Computed values

| Crystal | Space group | Method | Result |
|---|---|---|---|
| SrCu2Se2 | Fddd | DFT-r2SCAN | electron DOS effective mass 0.15 mₑ; effective density of states for electrons at room temperature 1.5e+18 cm^-3; splitting between the lowest and second-lowest conduction bands 0.19 eV; mh 0.49 mₑ; hole DOS mass mdh 0.45 mₑ; Nv at room temperature 7.5e+18 cm^-3 |
| orthorhombic LiLa₂PuS₅ | Cmc2₁, No. 36 | DFT-r2SCAN | electron DOS effective mass 0.65 mₑ; effective density of states for electrons at room temperature 1.3e+19 cm^-3; splitting between the lowest CB and the next like-spin CB 0.43 eV; hole DOS mass mdh 26 mₑ; Nv at room temperature 3.4e+21 cm^-3; ΔE to next VB (same spin) 0.00 eV |
| C11H13N5NiOS4 | P21 | r2SCAN+rVV10 | electron DOS effective mass 5.7 mₑ; effective density of states for electrons at room temperature 3.4e+20 cm^-3; splitting between the lowest and second-lowest conduction bands 0.01 eV; mh 20 mₑ; hole DOS mass mdh 12 mₑ; Nv at room temperature 1e+21 cm^-3 |
| triclinic Ca₂NbVO₆ | P1̄, No. 2 | r2SCAN+U | electron DOS effective mass 1.9 mₑ; effective density of states for electrons at room temperature 6.3e+19 cm^-3; splitting between the lowest CB and the next like-spin CB 0.63 eV; mh 6.3 mₑ; hole DOS mass mdh 11 mₑ; Nv at room temperature 8.8e+20 cm^-3 |
| BaAg2SiSe2S2 | C2 | r2SCAN+rVV10 | electron DOS effective mass 0.26 mₑ; effective density of states for electrons at room temperature 3.4e+18 cm^-3; splitting between the lowest and second-lowest conduction bands 1.42 eV; mh 0.42 mₑ; hole DOS mass mdh 0.42 mₑ; Nv at room temperature 6.9e+18 cm^-3 |
| orthorhombic Ba₅GaIr₂O₁₁ | Pnma, No. 62 | DFT-r2SCAN | electron DOS effective mass 9.8 mₑ; effective density of states for electrons at room temperature 7.7e+20 cm^-3; splitting between the lowest CB and the next like-spin CB 0.00 eV; mh 4.0 mₑ; hole DOS mass mdh 3.6 mₑ; Nv at room temperature 1.7e+20 cm^-3 |
| rhombohedral Rb₄CeDy₃S₈ | R3̄m, No. 166 | r2SCAN+rVV10 | electron DOS effective mass 0.88 mₑ; effective density of states for electrons at room temperature 2.1e+19 cm^-3; splitting between the lowest CB and the next like-spin CB 0.00 eV; energy distance to the bottom of the conduction band of opposite spin 0.04 eV; hole DOS mass mdh 16 mₑ; Nv at room temperature 1.6e+21 cm^-3 |
| rock-salt SrS | Fm-3m | r2SCAN+rVV10 | electron DOS effective mass 1.0 mₑ; effective density of states for electrons at room temperature 2.6e+19 cm^-3; splitting between the lowest and second-lowest conduction bands 3.81 eV; mh 0.93 mₑ; hole DOS mass mdh 2.1 mₑ; Nv at room temperature 7.5e+19 cm^-3 |
| monoclinic NaAg₂HfF₈ | P2/m, No. 10 | r2SCAN+rVV10 | electron DOS effective mass 28 mₑ; effective density of states for electrons at room temperature 3.7e+21 cm^-3; splitting between the lowest CB and the next like-spin CB 2.94 eV; mh 43 mₑ; hole DOS mass mdh 23 mₑ; Nv at room temperature 2.7e+21 cm^-3 |
| rhombohedral Sr₄N₂BrCl | R3̄m, No. 166 | DFT-r2SCAN | electron DOS effective mass 1.3 mₑ; effective density of states for electrons at room temperature 3.7e+19 cm^-3; splitting between the lowest and second-lowest conduction bands 0.50 eV; mh 14 mₑ; hole DOS mass mdh 27 mₑ; Nv at room temperature 3.5e+21 cm^-3 |
| orthorhombic MnScInSe₃ | Cmcm, No. 63 | r2SCAN+rVV10 | electron DOS effective mass 2.9 mₑ; effective density of states for electrons at room temperature 1.2e+20 cm^-3; splitting between the lowest CB and the next like-spin CB 0.00 eV; mh 0.72 mₑ; hole DOS mass mdh 1.1 mₑ; Nv at room temperature 2.9e+19 cm^-3 |
| monoclinic Na₃FeO₃ | Cc, No. 9 | r2SCAN+U | electron DOS effective mass 0.49 mₑ; effective density of states for electrons at room temperature 8.6e+18 cm^-3; splitting between the lowest CB and the next like-spin CB 0.58 eV; energy distance to the bottom of the conduction band of opposite spin 0.01 eV; mh 37 mₑ; hole DOS mass mdh 13 mₑ |